DFT results

CaPtSn [P31m], Zn substituting for Sn, 1 in 9 | HSE03 | density of states within about 0.4 eV of the Fermi energy 0.383 states/eV per atom
tetragonal GaAu<sub>2</sub>Y<sub>3</sub> [P4/mmm, No. 123] | r2SCAN+SOC | density of states within about 0.4 eV of the Fermi energy 0.542 states/eV per atom
orthorhombic In<sub>3</sub>Zr<sub>2</sub>Sc [Cmmm, No. 65], tantalum atom occupying a scandium lattice site, 1 out of 6 | PBEsol | density of states within about 0.4 eV of the Fermi energy 0.747 states/eV per atom
rhombohedral Ga<sub>4</sub>PSb<sub>3</sub> [R3m, No. 160] | LDA | density of states within about 0.4 eV of the Fermi energy 0.063 states/eV per atom
hexagonal Ga<sub>4</sub>Co<sub>2</sub>Zr<sub>3</sub> [P-6, No. 174], iridium atom occupying a cobalt lattice site (next to 3 Ga and 6 Zr), 1 out of 6 | mBEEF | density of states within about 0.4 eV of the Fermi energy 0.486 states/eV per atom
trigonal Co<sub>2</sub>YP<sub>2</sub> [P-3m1, No. 164] | r2SCAN | density of states within about 0.4 eV of the Fermi energy 0.641 states/eV per atom
monoclinic Ni<sub>7</sub>Pd<sub>2</sub>La<sub>3</sub> [C2/m, No. 12], gold atom occupying a palladium lattice site, 1 out of 6 | HSE06 | density of states within about 0.4 eV of the Fermi energy 0.410 states/eV per atom
orthorhombic Co<sub>3</sub>MoW<sub>2</sub> [Pmm2, No. 25] | LAK | density of states within about 0.4 eV of the Fermi energy 1.046 states/eV per atom
rhombohedral Sn<sub>5</sub>Ni<sub>5</sub>NbZr<sub>4</sub> [R3m, No. 160], aluminum atom occupying a tin lattice site (site 5 of 5), 1 out of 15 | rev-vdW-DF2 | density of states within about 0.4 eV of the Fermi energy 0.267 states/eV per atom
hexagonal Ti<sub>4</sub>SbN<sub>2</sub>S [P-6m2, No. 187], neutral antimony vacancy defect, supercell size: 32 atoms | vdW-DF3-opt1 (remark: doubtful: the average over energy may be far from the value at the Fermi level itself, and can even change the other way) | density of states within about 0.4 eV of the Fermi energy 0.560 states/eV per atom
tetragonal CoYSb<sub>2</sub> [P4/nmm, No. 129], neutral yttrium vacancy defect, supercell size: 32 atoms | BEEF-vdW | density of states within about 0.4 eV of the Fermi energy 0.598 states/eV per atom | spin polarisation of the electronic states near the Fermi level -4.23 % | net μ<sub>spin</sub> per cell 5.447 μB | maximum local spin moment 0.768 μB
trigonal GaNi<sub>3</sub>LaB [P-31m, No. 162], neutral boron antisite on the nickel site, supercell size: 36 atoms | r2SCAN | density of states within about 0.4 eV of the Fermi energy 0.597 states/eV per atom
orthorhombic TiTe<sub>5</sub> [Cmcm, No. 63] | HISS (remark: doubtful) | density of states within about 0.4 eV of the Fermi energy 0.117 states/eV per atom
cubic La<sub>4</sub>Ge<sub>3</sub> [I-43d, No. 220], neutral interstitial hydrogen atom, supercell size: 28 atoms | r2SCAN (remark: doubtful) | density of states within about 0.4 eV of the Fermi energy 0.503 states/eV per atom
fcc elemental iron, substitutional aluminum impurity, 1 out of 27 | HISS | density of states within about 0.4 eV of the Fermi energy 0.477 states/eV per atom | spin polarisation of the electronic states near the Fermi level -48.87 % | net μ<sub>spin</sub> per cell 79.21 μB | maximum local spin moment 3.215 μB
trigonal V<sub>8</sub>Ta<sub>3</sub>Zr [P3m1, No. 156], neutral vanadium vacancy defect (site 1 of 4), supercell size: 36 atoms | r2SCAN+SOC | density of states within about 0.4 eV of the Fermi energy 1.179 states/eV per atom
rhombohedral PdPt<sub>4</sub>S<sub>8</sub> [R-3m, No. 166], neutral palladium self-interstitial, supercell size: 26 atoms | LDA | density of states within about 0.4 eV of the Fermi energy 0.356 states/eV per atom
orthorhombic Zn<sub>6</sub>Pt<sub>5</sub> [Immm, No. 71], neutral interstitial oxygen atom, supercell size: 33 atoms | GAM | density of states within about 0.4 eV of the Fermi energy 0.257 states/eV per atom
hexagonal InAuZr [P6<sub>3</sub>/mmc, No. 194] | r2SCAN+SOC | density of states within about 0.4 eV of the Fermi energy 0.378 states/eV per atom
monoclinic La<sub>3</sub>Mg<sub>2</sub>B [P2/m, No. 10] | r2SCAN (remark: doubtful: the average over energy may be far from the value at the Fermi level itself, and can even change the other way) | density of states within about 0.4 eV of the Fermi energy 0.941 states/eV per atom
orthorhombic Cu<sub>9</sub>Ni<sub>3</sub>Pt<sub>4</sub> [Amm2, No. 38] | PBEsol | density of states within about 0.4 eV of the Fermi energy 0.986 states/eV per atom | spin polarisation of the electronic states near the Fermi level -11.18 % | maximum local spin moment 0.300 μB
rhombohedral NiBa<sub>2</sub>P [R3m, No. 160], strontium atom occupying a barium lattice site (site 2 of 2), 1 out of 14 | PBEsol | density of states within about 0.4 eV of the Fermi energy 0.665 states/eV per atom
tetragonal Al<sub>5</sub>CuTa<sub>2</sub> [P4/mmm, No. 123], neutral aluminum vacancy defect (next to 8 Al and 4 Ta), supercell size: 32 atoms | GAM | density of states within about 0.4 eV of the Fermi energy 0.670 states/eV per atom
monoclinic CuSr<sub>2</sub> [C2/m, No. 12], neutral interstitial oxygen atom, supercell size: 36 atoms | SOGGA | density of states within about 0.4 eV of the Fermi energy 0.765 states/eV per atom